{"compound": "N vacancy near the interface of SiO2 on Si3N4 (model 2)", "system": "a-Si3N4 side, 4.9 Å from interface 2, site with 3 Si nearest neighbors", "method": "TASK", "remark": "one site in one model; the glass itself may hold the carrier; its rebonding leaves an atom further out short of a bond; the same calculation in HSE06 missed its lab check", "defect level (+3/+1) above E_V of a-Si3N4 [eV]": 0.87}